Q: What does HSE06 ΔSCF on r2SCAN+rVV10 geometries give for an S atom (in C2H5S; bonded to C, and to Si of the surface) of the adsorbed product of the step OH* + EtSH → SEt* + H2O on a-SiO2 functionalized with OH at 4.1 groups/nm² (coverage 0.69 per nm²) (remark: its lab check passed, but had no case like this; one small patch, and a learned potential made the glass; the surface is metastable, as it has a lower form; the product may have lower forms)?
A: The binding energy E_b of the sulfur 2p3/2 level with respect to the vacuum level of the surface without adsorbates (calibrated to one measured line) is 168.41 eV.

Task: estimate the GGA-PBEsol result for Lu-substituted wurtzite Al0.75Sc0.25N (12.5% cation-site substitution) (stress-free, one quasi-random Al30Sc12Lu6N48 cell) (remark: the same calculation in HSE06 missed its lab check).
Answer: calculated band-gap energy (counting any defect levels) 3.14 eV

Q: What does RPBE//rev-vdW-DF2 give for the reaction Al(CH3)(Cp)* → Al(CH3)* + (Cp)* on Al-terminated RuAl(100) (remark: this method puts whole depositions too far uphill)?
A: The reaction energy at infinite separation of the adsorbed species is 0.11 eV.

Task: estimate the LAK on r2SCAN geometries result for an In atom (neighbours O at 2.04, 2.17, 2.25 and 2.40 Å; nearest metal Zn at 3.09 Å; 1.6 Å from the defect) with the most spin in its sphere at an O vacancy (charge +1; the missing O was bonded to 2 In and 1 Ga; nearest metals In at 1.6 Å, In at 2.3 Å, Ga at 2.8 Å, Zn at 3.3 Å and Ga at 3.4 Å) in amorphous oxide with a metal composition of In:Ga:Zn = 1:3:2 (remark: a learned potential made the glass; this form is never the stable one in HSE06).
Answer: s-projected atomic spin population (PAW sphere) 0.148 electrons, p-electron spin moment of the atom within its PAW sphere 0.099 electrons and on-site d spin population (PAW sphere) -0.001 electrons

Q: What does r2SCAN-D4//ωB97X-D3(BJ) give for the gas-phase reaction Si(CH3)2(N(CH3)2)2 + SiF(OSiH3)3 → SiF(CH3)2(N(CH3)2) + Si(OSiH3)3(N(CH3)2) (second reactant: a molecular model of a fluoride; surface modeled: silica) (remark: not checked against measurements)?
A: The H(products) − H(reactants) at 298 K is -16.2 kJ/mol.

Task: estimate the r2SCAN-D4/SMD//B3LYP-D4 result for the aqueous cleavage of the Ge-S bond of Ge(OH)3-SGeH3 (a cluster model of sulfur-passivated germanium) by HF2⁻ (3 further explicit waters, etchant at 1 mol/L, associative path) (remark: this method missed its lab check).
Answer: Gibbs energy of activation at 25 °C taken as the largest increase from the reactants or any preceding minimum 54.3 kJ/mol and log10 k (Eyring, per bond, k in s⁻¹, 25 °C, 1 M etchant) 3.3

Q: What does DD-PBE0 give for nitrogen substituting for oxygen in amorphous indium gallium zinc oxide (In:Ga:Zn = 1:4:1) (at an O site originally bonded to Ga at 1.81 Å, Ga at 1.93 Å, Ga at 1.94 Å) (remark: a learned potential made the glass; not checked against measurements, and a related check on crystals missed; one site in one model; includes a lasting rearrangement of the glass)?
A: The reaction energy E_r for occupying the vacant O site from ½N2 (charge state going from 0 to -1, electron chemical potential at the CBM, negative if downhill) is -1.69 eV and the reaction energy E_r for occupying the vacant O site from ½N2 (charge state going from +2 to -1, electron chemical potential at the CBM, negative if downhill) is -3.55 eV.

Task: estimate the ωB97M-V//ωB97X-D3(BJ) result for the gas-phase dissociation Si(OH)2(OMe)⁺ → Si(OH)(OMe) + OH⁺ (remark: not checked against measurements).
Answer: dissociation energy D_0 9.83 eV